First-principles data

Compound, System, Functional, Remark, O 1s XPS binding energy shift (initial-state approximation) referenced to the mean of all O sites in the defect-free film [eV], Initial-state O 1s core-level shift (CLS) from the same atom's binding energy in the pristine structure [eV]
amorphous Ga-Zn oxide (Ga:Zn = 5:1), "O atom (bonded to 3 Ga; 1.92 Å from the defect) at interstitial H (charge -1; as a hydroxyl; nearest metals Ga at 2.5 Å, Ga at 2.5 Å, Ga at 2.5 Å, Zn at 2.6 Å and Ga at 3.2 Å)", r2SCAN, "not checked against measurements; a learned potential made the glass; metals trap two of the electrons; without the cell's charged background, about 0.2 eV higher per unit of positive charge; with the core hole its sign may differ", 0.01, -0.28
amorphous InGaZnO4 quenched at 270 K/ps, "O atom (bonded to 3 Ga; 2.89 Å from the defect) at an O vacancy with one H 3.6 Å away (charge -1; as H on metal; the missing O was bonded to 2 In and 1 Ga; the metals nearest to the vacant site are Zn at 1.5 Å, In at 1.9 Å, Zn at 2.1 Å, Zn at 2.6 Å and Ga at 3.0 Å)", r2SCAN, "not checked against measurements; a learned potential made the glass; metals trap two of the electrons, and in HSE06 such forms are almost never as stable as charge +1; includes a lasting rearrangement of the glass; without the cell's charged background, about 0.2 eV higher per unit of positive charge; with the core hole its sign may differ", 0.25, 0.15
amorphous In-Zn oxide (In:Zn = 1:2), "O atom (bonded to 2 In and 1 Zn; 3.03 Å from the defect) at interstitial H (charge -1; as a hydroxyl; nearest metals Zn at 2.4 Å, In at 2.5 Å, Zn at 2.6 Å, In at 2.7 Å and Zn at 2.7 Å)", r2SCAN, "not checked against measurements; a learned potential made the glass; it may ionize in a larger cell; metals trap two of the electrons, and in HSE06 such forms are almost never as stable as charge +1; without the cell's charged background, about 0.2 eV higher per unit of positive charge; with the core hole its sign may differ", -0.01, 0.41
amorphous InGaZnO_x (In/Ga/Zn molar ratio 3/1/2), "O atom (bonded to 3 In and 1 Zn; to 2 In, 1 Ga and 1 Zn without the defect; 3.72 Å from the defect) at interstitial H (charge +1; as a hydroxyl; nearest metals Zn at 2.4 Å, Zn at 2.5 Å, Zn at 2.7 Å, Zn at 2.8 Å and Ga at 3.1 Å)", r2SCAN, "not checked against measurements; a learned potential made the glass; without the cell's charged background, about 0.2 eV higher per unit of positive charge; with the core hole its sign may differ", 0.15, 0.60
amorphous indium-zinc oxide (1:5 In:Zn), "O atom (bonded to 4 Zn; 2.98 Å from the defect) at interstitial H (charge +1; as a hydroxyl; nearest metals Zn at 2.3 Å, Zn at 2.4 Å, Zn at 2.5 Å, Zn at 2.6 Å and Zn at 3.1 Å)", r2SCAN, "not checked against measurements; a learned potential made the glass; without the cell's charged background, about 0.2 eV higher per unit of positive charge; with the core hole its sign may differ", 0.10, 0.00
amorphous In-Ga oxide (In:Ga = 1:5), "O atom (neighbours Ga at 1.80 Å (which has 4 O), Ga at 1.93 Å (5 O), Ga at 1.93 Å (4 O); 3.21 Å from the defect) at interstitial H (charge -1; as H on metal; nearest metals Ga at 1.5 Å, Ga at 2.3 Å, Ga at 2.9 Å, Ga at 3.3 Å and In at 3.4 Å)", r2SCAN, "not checked against measurements; a learned potential made the glass; usually not the lowest form at this charge; without the cell's charged background, about 0.2 eV higher per unit of positive charge; with the core hole its sign may differ", 0.15, -0.47
amorphous InGaZnO_x (In/Ga/Zn molar ratio 2/3/1), "O atom (bonded to 1 In and 2 Ga; 3.63 Å from the defect) at interstitial H (charge -1; as a hydroxyl; nearest metals In at 2.6 Å, In at 2.7 Å, In at 2.7 Å, In at 2.8 Å and In at 2.9 Å)", r2SCAN, "not checked against measurements; a learned potential made the glass; it may ionize in a larger cell; metals trap two of the electrons, and in HSE06 such forms are almost never as stable as charge +1; includes a lasting rearrangement of the glass; without the cell's charged background, about 0.2 eV higher per unit of positive charge; with the core hole its sign may differ", -0.43, -0.10
amorphous indium-gallium oxide (1:2 In:Ga), "O atom (bonded to 1 In and 2 Ga; 3.40 Å from the defect) at interstitial H (charge -1; as a hydroxyl; nearest metals Ga at 2.3 Å, Ga at 2.5 Å, In at 2.5 Å, Ga at 2.9 Å and In at 3.0 Å)", r2SCAN, "not checked against measurements; a learned potential made the glass; metals trap two of the electrons, and in HSE06 such forms are almost never as stable as charge +1; includes a lasting rearrangement of the glass; without the cell's charged background, about 0.2 eV higher per unit of positive charge; with the core hole its sign may differ", 0.18, 0.29
amorphous InGaZnO_x (In/Ga/Zn molar ratio 1/4/1), "O atom (bonded to 1 In, 1 Ga and 1 Zn; 3.03 Å from the defect) at an O vacancy (charge +2; the missing O was bonded to 3 Ga; nearest metals Ga at 1.7 Å, Ga at 2.3 Å, Ga at 2.3 Å, Ga at 3.4 Å and Ga at 3.6 Å)", r2SCAN, "not checked against measurements; a learned potential made the glass; without the cell's charged background, about 0.2 eV higher per unit of positive charge; with the core hole its sign may differ", -0.11, 0.43
amorphous gallium-zinc oxide (1:1 Ga:Zn), "O atom (bonded to 1 Ga and 3 Zn; 3.28 Å from the defect) at interstitial H (charge -1; as a hydroxyl; nearest metals Zn at 2.5 Å, Ga at 2.5 Å, Zn at 2.5 Å, Ga at 2.6 Å and Ga at 3.0 Å)", r2SCAN, "not checked against measurements; a learned potential made the glass; metals trap two of the electrons; includes a lasting rearrangement of the glass; without the cell's charged background, about 0.2 eV higher per unit of positive charge; with the core hole its sign may differ", 0.47, 0.08
amorphous In-Ga-Zn oxide (In:Ga:Zn = 1:3:2), "O atom (bonded to 1 In, 1 Ga and 2 Zn; 3.79 Å from the defect) at interstitial H (charge -1; as a hydroxyl; nearest metals Ga at 2.5 Å, Zn at 2.5 Å, Zn at 2.6 Å, Ga at 2.7 Å and In at 2.9 Å)", r2SCAN, "not checked against measurements; a learned potential made the glass; metals trap two of the electrons, and in HSE06 such forms are almost never as stable as charge +1; includes a lasting rearrangement of the glass; without the cell's charged background, about 0.2 eV higher per unit of positive charge; with the core hole its sign may differ", -0.23, -0.13
amorphous indium-zinc oxide (2:1 In:Zn), "O atom (bonded to 3 In and 1 Zn; 2.79 Å from the defect) at interstitial H (charge -1; as a hydroxyl; nearest metals Zn at 2.4 Å, In at 2.5 Å, Zn at 2.8 Å, Zn at 2.8 Å and Zn at 2.9 Å)", r2SCAN, "not checked against measurements; a learned potential made the glass; it may ionize in a larger cell; metals trap two of the electrons, and in HSE06 such forms are almost never as stable as charge +1; includes a lasting rearrangement of the glass; without the cell's charged background, about 0.2 eV higher per unit of positive charge; with the core hole its sign may differ", -0.20, -0.17
amorphous InGaZnO_x (In/Ga/Zn molar ratio 1/3/6), "O atom (bonded to 1 Ga and 3 Zn; 3.19 Å from the defect) at an O vacancy (charge +2; the missing O was bonded to 1 Ga and 2 Zn; nearest metals Zn at 1.8 Å, Ga at 2.4 Å, Zn at 2.5 Å, Zn at 2.7 Å and Ga at 2.8 Å)", r2SCAN, "not checked against measurements; a learned potential made the glass; includes a lasting rearrangement of the glass; without the cell's charged background, about 0.2 eV higher per unit of positive charge; with the core hole its sign may differ", 0.34, 0.05
amorphous InGaZnO_x (In/Ga/Zn molar ratio 5/1/6), "O atom (bonded to 4 In; to 3 In without the defect; 3.47 Å from the defect) at an O vacancy with one H 3.7 Å away (charge -1; as H on metal; the missing O was bonded to 2 In and 2 Zn; the metals nearest to the vacant site are Zn at 1.8 Å, In at 2.0 Å, Zn at 2.3 Å, In at 2.7 Å and In at 3.4 Å)", r2SCAN, "not checked against measurements; a learned potential made the glass; it may ionize in a larger cell; metals trap two of the electrons, and in HSE06 such forms are almost never as stable as charge +1; without the cell's charged background, about 0.2 eV higher per unit of positive charge; with the core hole its sign may differ", -0.34, -0.12
amorphous indium-zinc oxide (1:1 In:Zn), "O atom (neighbours In at 2.07 Å (which has 4 O), In at 2.08 Å (5 O), In at 2.14 Å (6 O), In at 2.43 Å (6 O); 2.52 Å from the defect) at an O vacancy holding two H (charge 0; as two H on metals; the missing O was bonded to 2 In and 2 Zn; nearest metals Zn at 2.0 Å, In at 2.1 Å, Zn at 2.5 Å, In at 2.7 Å and In at 3.4 Å)", r2SCAN, not checked against measurements; a learned potential made the glass; the structure isn't a minimum in HSE06; with the core hole its sign may differ, -0.21, -0.72
amorphous InGaZnO_x (In/Ga/Zn molar ratio 2/1/2), "O atom (bonded to 3 In and 1 Ga; 3.98 Å from the defect) at interstitial H (charge +1; as a hydroxyl; nearest metals Zn at 2.4 Å, Zn at 2.5 Å, Zn at 2.5 Å, In at 2.6 Å and In at 3.0 Å)", r2SCAN, "not checked against measurements; a learned potential made the glass; includes a lasting rearrangement of the glass; without the cell's charged background, about 0.2 eV higher per unit of positive charge; with the core hole its sign may differ", -0.20, -0.26
amorphous gallium-zinc oxide (2:1 Ga:Zn), "O atom (bonded to 2 Ga and 1 Zn; 3.00 Å from the defect) at an O vacancy (charge 0; the missing O was bonded to 2 Ga and 1 Zn; nearest metals Ga at 1.7 Å, Zn at 1.7 Å, Ga at 2.4 Å, Ga at 3.2 Å and Ga at 3.5 Å)", r2SCAN, not checked against measurements; a learned potential made the glass; with the core hole its sign may differ, 0.03, 0.06
amorphous In-Ga oxide (In:Ga = 1:1), "O atom (bonded to 2 In and 1 Ga; to 1 In and 2 Ga without the defect; 2.51 Å from the defect) at an O vacancy with one H 3.0 Å away (charge +1; as H on metal; the missing O was bonded to 2 In and 2 Ga; the metals nearest to the vacant site are In at 2.2 Å, Ga at 2.4 Å, Ga at 2.4 Å, In at 2.8 Å and Ga at 3.4 Å)", r2SCAN, "not checked against measurements; a learned potential made the glass; without the cell's charged background, about 0.2 eV higher per unit of positive charge; with the core hole its sign may differ", 0.21, -0.19
amorphous InGaZnO_x (In/Ga/Zn molar ratio 3/2/1), "O atom (bonded to 1 In, 1 Ga and 1 Zn; 3.40 Å from the defect) at an O vacancy holding two H (charge +2; as one H on metal and a hydroxyl; the missing O was bonded to 1 In, 1 Ga and 1 Zn; nearest metals Zn at 1.9 Å, Ga at 1.9 Å, In at 2.3 Å, Ga at 3.3 Å and In at 3.7 Å)", r2SCAN, "not checked against measurements; a learned potential made the glass; without the cell's charged background, about 0.2 eV higher per unit of positive charge; with the core hole its sign may differ", 0.32, -0.08
amorphous Ga2O3 (a-Ga2O3), "O atom (neighbours Ga at 1.88 Å (which has 5 O), Ga at 1.91 Å (6 O), Ga at 1.93 Å (4 O), Ga at 2.32 Å (5 O); 2.46 Å from the defect) at interstitial H (charge -1; as H on metal; nearest metals Ga at 1.6 Å, Ga at 2.8 Å, Ga at 2.9 Å, Ga at 3.0 Å and Ga at 3.2 Å)", r2SCAN, "not checked against measurements; a learned potential made the glass; usually not the lowest form at this charge; without the cell's charged background, about 0.2 eV higher per unit of positive charge; with the core hole its sign may differ", 0.11, -0.70
amorphous gallium-zinc oxide (1:5 Ga:Zn), "O atom (bonded to 4 Zn; 3.77 Å from the defect) at interstitial H (charge +1; as a hydroxyl; nearest metals Zn at 2.5 Å, Zn at 2.5 Å, Ga at 2.7 Å, Zn at 2.9 Å and Zn at 3.3 Å)", r2SCAN, "not checked against measurements; a learned potential made the glass; without the cell's charged background, about 0.2 eV higher per unit of positive charge; with the core hole its sign may differ", -0.12, 0.04
amorphous In-Zn oxide (In:Zn = 1:3), "O atom (bonded to 1 In and 2 Zn; to 1 In and 3 Zn without the defect; 2.77 Å from the defect) at interstitial H (charge -1; as H on metal; nearest metals Zn at 1.6 Å, In at 1.9 Å, Zn at 2.7 Å, Zn at 3.0 Å and Zn at 3.1 Å)", r2SCAN, "not checked against measurements; a learned potential made the glass; usually not the lowest form at this charge; without the cell's charged background, about 0.2 eV higher per unit of positive charge; with the core hole its sign may differ", -0.43, -0.67
amorphous InGaZnO_x (In/Ga/Zn molar ratio 1/1/2), "O atom (bonded to 1 In and 2 Ga; 3.41 Å from the defect) at an O vacancy with one H 3.1 Å away (charge -1; as H on metal; the missing O was bonded to 2 Ga and 1 Zn; the metals nearest to the vacant site are In at 1.8 Å, Zn at 2.1 Å, Ga at 2.7 Å, In at 3.0 Å and Ga at 3.1 Å)", r2SCAN, "not checked against measurements; a learned potential made the glass; it may ionize in a larger cell; metals trap two of the electrons, and in HSE06 such forms are almost never as stable as charge +1; without the cell's charged background, about 0.2 eV higher per unit of positive charge; with the core hole its sign may differ", -0.19, -0.13
amorphous gallium-zinc oxide (1:2 Ga:Zn), "O atom (bonded to 1 Ga and 3 Zn; 2.79 Å from the defect) at interstitial H (charge -1; as a hydroxyl; nearest metals Zn at 2.3 Å, Zn at 2.4 Å, Zn at 2.4 Å, Zn at 2.7 Å and Ga at 2.9 Å)", r2SCAN, "not checked against measurements; a learned potential made the glass; it may ionize in a larger cell; metals trap two of the electrons, and in HSE06 such forms are almost never as stable as charge +1; includes a lasting rearrangement of the glass; without the cell's charged background, about 0.2 eV higher per unit of positive charge; with the core hole its sign may differ", -0.01, -0.35